DFT results

rhombohedral N2 Sc1 Zr1 (R-3m), (11-20) surface, 8.0 Å thin film by r²SCAN (remark: doubtful) => electronic density of states near the Fermi level (within about 0.2 eV) 0.366 states/eV per atom